Computed values

a 5-layer stack of BN in Ab Bc Cb Ba Ab stacking (stacking sequence read from the bottom up, capital letters denote anions) was studied in optB86b-vdW (remark: not checked against measurements; this method probably binds layers somewhat too strongly), where its interlayer E_bind (per interface) equals 25.43 meV/Å².